crystal & symmetry & system & functional & remark & workfunction [eV] \\
\hline
Co$_{2}$PtNi$_{2}$ & - & slab cut parallel to the (10$\bar{1}$1) plane, thickness ≈ 9 Å, indices referred to the ordered cell & PBEsol+SOC & - & 4.91 \\
Sc$_{4}$RhAu$_{2}$Ag (11$\bar{2}$0) surface & R$\bar{3}$m & film thickness 11.8 Å & r²SCAN & - & 3.58 \\
Ta$_{2}$AlO$_{6}$ (001) surface & P4$_{2}$/mnm & film thickness 4.5 Å & r²SCAN+SOC & doubtful: a missing or small moment may come from starting with too little spin, or none & 4.30 \\
PdAgSn$_{4}$ (101) surface & P4/mmm & film thickness 3.8 Å & r²SCAN & - & 4.36 \\
ScZrIrAg (110) surface & F$\bar{4}$3m & film thickness 4.7 Å & HSE & - & 3.62 \\
La$_{2}$NiGaSi$_{2}$ (100) surface & Imm2 & film thickness 4.1 Å & HSE03 & - & 2.65 \\
TaWS$_{3}$Se & - & isolated sheet & r²SCAN+SOC & doubtful & 5.64 \\
SnGeSe$_{2}$ & - & Bi substitutional on Se (Bi$_{\mathrm{Se}}$) (next to 2 Ge and 1 Sn) in a sheet, 1 out of 16 & DFT-LDA & doubtful & 4.42 \\
Pt3In & I4/mmm & (100) surface, 4.1 Å film & MS-B86bl & - & 4.87 \\
Ti$_{3}$MoSi$_{4}$ (110) surface & Cmc2$_{1}$ & film thickness 11.7 Å & r²SCAN+SOC & - & 4.62 \\
Hf$_{2}$AlB$_{6}$ (10$\bar{1}$0) surface & P6/mmm & film thickness 9.2 Å & r²SCAN & - & 4.26 \\
ZrAl$_{2}$Si (100) surface & I4/mmm & film thickness 3.8 Å & HSE & doubtful & 4.42 \\